First-principles data

- Bi2Pd5Ca in I4/mmm: r2SCAN E_form -0.37 eV/atom
- NbSi in P213: r2SCAN theoretical E_g 0.00 eV
- SnZnCsBr5 in C2/c: r2SCAN+rVV10 theoretical minimum direct band gap with spin-orbit coupling 2.37 eV
- Ac2NpPuN6 in P21/c: r2SCAN V/N 15.6 Å3/atom